Simulation summary

Compound; Symmetry; Functional; Energy relative to the ordered P6̄2m structure [meV/atom]
Ca₃Ag₃As₂P; P6̄; GGA-PBEsol; -4.957